DFT results

Within HSEsol, Fe2RuAl3 (P4/mmm) (remark: doubtful: it relaxed to a cell whose proportions differ from the given one's by over 8%) is found to have a computed E_g of 0.00 eV.